DFT results

amorphous-phase InGaZnO4, O atom (bonded to 2 In, 1 Ga and 1 Zn; 3.98 Å from the defect) at an O vacancy (charge 0; the missing O was bonded to 2 In, 1 Ga and 1 Zn; nearest metals In at 1.9 Å, Zn at 2.0 Å, Ga at 2.0 Å, In at 2.1 Å and Zn at 3.3 Å) by r²SCAN (remark: such values missed their lab check; a learned potential made the glass) → ¹⁷O quadrupole coupling C_Q (eQV_zz/h) -3.08 MHz, η (EFG) 0.61
amorphous-phase In2O3, O atom (bonded to 3 In; 3.71 Å from the defect) at interstitial H (charge -1; as a hydroxyl; nearest metals In at 2.6 Å, In at 2.7 Å, In at 2.8 Å, In at 2.9 Å and In at 3.0 Å) by LAK on r²SCAN geometries (remark: such values missed their lab check; a learned potential made the glass; metals trap two of the electrons, and in HSE06 such forms are almost never as stable as charge +1; includes a lasting rearrangement of the glass) → ¹⁷O quadrupole coupling C_Q (eQV_zz/h) -4.02 MHz
amorphous In-Ga oxide (In:Ga = 1:5), O atom (bonded to 1 In and 2 Ga; 3.12 Å from the defect) at an O vacancy (charge 0; the missing O was bonded to 1 In and 2 Ga; nearest metals In at 1.5 Å, Ga at 1.8 Å, Ga at 2.5 Å, Ga at 3.4 Å and Ga at 3.7 Å) by r²SCAN (remark: such values missed their lab check; a learned potential made the glass) → ¹⁷O quadrupole coupling C_Q (eQV_zz/h) 3.82 MHz, η (EFG) 0.14
In-Ga-Zn oxide (amorphous, 2:1:1 metal atomic ratio), O atom (bonded to 1 In, 1 Ga and 1 Zn at 1.81 to 2.04 Å), non-defective cell, melt-quench realization 5 by HSE06 on r²SCAN geometries (remark: such values missed their lab check; a learned potential made the glass) → ¹⁷O quadrupole coupling C_Q (eQV_zz/h) 4.15 MHz
In-Ga-Zn oxide (amorphous, 3:1:2 metal atomic ratio), O atom (of a hydroxyl; neighbours Ga at 1.92 Å (which has 5 O), Zn at 2.07 Å (4 O), In at 2.52 Å (5 O); H at 0.992 Å; 0.99 Å from the defect) at interstitial H (charge +1; as a hydroxyl; nearest metals Zn at 2.3 Å, Ga at 2.4 Å, Zn at 2.7 Å, In at 2.8 Å and Ga at 2.9 Å) by r²SCAN (remark: such values missed their lab check; a learned potential made the glass) → ¹⁷O quadrupole coupling C_Q (eQV_zz/h) -5.08 MHz, η (EFG) 0.52
In-Ga-Zn oxide (amorphous, 1:1:4 metal atomic ratio), O atom (bonded to 1 Ga and 2 Zn; to 1 Ga and 3 Zn without the defect; 3.51 Å from the defect) at an O vacancy holding one H (charge -1; as H on metal; the missing O was bonded to 4 Zn; nearest metals Zn at 1.5 Å, Zn at 1.7 Å, In at 2.1 Å, Zn at 2.7 Å and Zn at 3.3 Å) by LAK on r²SCAN geometries (remark: such values missed their lab check; a learned potential made the glass; it may ionize in a larger cell; metals trap two of the electrons, and in HSE06 such forms are almost never as stable as charge +1) → ¹⁷O quadrupole coupling C_Q (eQV_zz/h) 3.68 MHz
amorphous ternary oxide containing indium and zinc in a mole ratio of 1 to 3, O atom (bonded to 1 In and 2 Zn; 3.56 Å from the defect) at interstitial H (charge -1; as H on metal; nearest metals Zn at 1.7 Å, Zn at 1.7 Å, Zn at 2.9 Å, In at 2.9 Å and Zn at 3.1 Å) by HSE06 on r²SCAN geometries (remark: such values missed their lab check; a learned potential made the glass; usually not the lowest form at this charge) → ¹⁷O quadrupole coupling C_Q (eQV_zz/h) 3.95 MHz
In-Ga-Zn oxide (amorphous, 2:1:3 metal atomic ratio), O atom (neighbours Zn at 1.92 Å (which has 4 O), Zn at 1.94 Å (4 O), Ga at 1.95 Å (5 O), Zn at 2.05 Å (5 O); 2.42 Å from the defect) at interstitial H (charge -1; as H on metal; nearest metals Ga at 1.6 Å, Ga at 2.0 Å, Zn at 2.6 Å, Zn at 3.1 Å and In at 3.3 Å) by r²SCAN (remark: such values missed their lab check; a learned potential made the glass; usually not the lowest form at this charge; the sign means little, as η is near 1) → ¹⁷O quadrupole coupling C_Q (eQV_zz/h) -2.61 MHz, η (EFG) 0.93
amorphous In-Ga-Zn oxide (In:Ga:Zn = 1:2:1), O atom (bonded to 2 In and 2 Ga at 1.87 to 2.48 Å), defect-free, quenched sample 1 by r²SCAN with semicore states (remark: such values missed their lab check; a learned potential made the glass) → ¹⁷O quadrupole coupling C_Q (eQV_zz/h) 2.70 MHz
In-Ga-Zn oxide (amorphous, 3:1:1 metal atomic ratio), O atom (bonded to 2 In and 1 Zn; 3.64 Å from the defect) at an O vacancy holding one H (charge +1; as H on metal; the missing O was bonded to 2 In and 1 Zn; nearest metals In at 1.9 Å, In at 2.2 Å, Zn at 3.0 Å, Ga at 3.2 Å and In at 3.7 Å) by LAK on r²SCAN geometries (remark: such values missed their lab check; a learned potential made the glass; includes a lasting rearrangement of the glass) → ¹⁷O quadrupole coupling C_Q (eQV_zz/h) 4.01 MHz
In-Ga-Zn oxide (amorphous, 1:3:2 metal atomic ratio), O atom (bonded to 2 Ga and 1 Zn; to 1 In, 1 Ga and 1 Zn without the defect; 2.31 Å from the defect) at interstitial H (charge -1; as H on metal; nearest metals In at 1.7 Å, Zn at 1.9 Å, Ga at 2.3 Å, Ga at 2.9 Å and In at 3.3 Å) by LAK on r²SCAN geometries (remark: such values missed their lab check; a learned potential made the glass; usually not the lowest form at this charge) → ¹⁷O quadrupole coupling C_Q (eQV_zz/h) 3.24 MHz